(101)-oriented alpha-cristobalite SiO2 with a silanol number of 4.9 OH/nm2 (all single silanols), reaction Si-O-H* + ZrCl4 → Si-O-ZrCl3* + HCl (next cycle's ligand exchange; following O-H* + SiCl4 → O-SiCl3* + HCl and then O-SiCl3* + H2O → O-SiCl2(OH)* + HCl and then O-SiCl2(OH)* + H2O → O-SiCl(OH)2* + HCl and then O-SiCl(OH)2* + H2O → O-Si(OH)3* + HCl; the grafted Si is bonded to one O of the surface), 1.63 nm² supercell | r2SCAN+rVV10 (remark: charges from the smooth valence density) | Bader atomic charge on the reacting O centre at the saddle point -1.46 e | Bader atomic charge on the reacting H centre at the saddle point 0.44 e | Bader atomic charge on the reacting Zr centre at the saddle point 2.49 e | Bader atomic charge on the reacting Cl centre at the saddle point -0.45 e
clean alpha-Al2O3 (1-102), etch step *Al + *OH + HCl(g) → *Al-Cl + H2O(g) (HCl turning OH into H2O; once the site has reacted with 1 HCl), 1.22 nm² surface cell | r2SCAN+rVV10 (remark: the saddle covers only a later part of the step; charges from the smooth valence density) | partial charge (Bader) on the reacting oxygen at the transition state -1.52 e | partial charge (Bader) on the reacting chlorine at the transition state -0.40 e | partial charge (Bader) on the reacting hydrogen at the transition state 0.39 e